DFT results

Formula  Symmetry  Case  Functional  Result
wulfenite (PbMoO₄)  I4₁/a, #88  (123) surface  r²SCAN  surface energy per unit area 0.3 J/m2
NpPuB4  P6/mmm  -  r²SCAN  largest site-resolved magnetic moment 4.35 Bohr magnetons; magnetic polarization J 0.81 T; Fermi-level spin polarization magnitude 28 %; min(E_non-FM) − EFM -34 meV per magnetic atom